DFT results

a Ga dangling bond (backed by three N) with added Br near the interface of SiO2 on the polar faces of GaN (0.7 Å into the GaN from interface 1, the Ga face, (0001), of GaN against SiO2) was studied in r2SCAN (remark: one site in one model; a lower structure may be missing; the passivant also bonds to other atoms; the passivant doesn't stay bonded at the defect; the defect moves or rebonds away from this site; the same calculation in HSE06 missed its lab check), where its ε(+2/0) − E<sub>VBM</sub>, GaN equals 0.01 eV. Within HSE06 ΔSCF on r²SCAN+rVV10 geometries, a surface Hf atom (bonded to 5 O, and to N of the adsorbate; 0.8 Å below the adsorbate-free surface's top heavy atom) beside intact adsorbed NH3 on pristine monoclinic HfO<sub>2</sub>(001) (coverage 0.95 per nm²) (remark: its lab check passed, but had no case like this; the surface is metastable, as it has a lower form; less sure for a transition metal in a compound) is found to have a XPS chemical shift of Hf 4f7/2 from the substrate component of 0.02 eV. Within HSE06 on r²SCAN geometries, an O atom (bonded to 3 In and 1 Ga at 2.09 to 2.40 Å) in amorphous indium gallium oxide with an atomic In:Ga ratio of 1:2 (defect-free, quenched sample 7) (remark: such values missed their lab check; a learned potential made the glass) is found to have an oxygen-17 quadrupolar coupling C_Q of 3.85 MHz. a free-standing (-111) film of 6 cation layers cut from monoclinic (P21/c) HfO2 (bare, doped with 1 Ba for Hf and 1 O vacancy per 44 Å² cell, dopants in the middle layers) was studied in r²SCAN+rVV10 (remark: not checked against measurements), where its average bond-vector change from doping in the 1-from-surface cation layer, both-face mean equals 0.02 Å, its average bond-vector change from doping in the 2-from-surface cation layer, both-face mean equals 0.06 Å and its average bond-vector change from doping in the 3-from-surface cation layer, both-face mean equals 0.36 Å.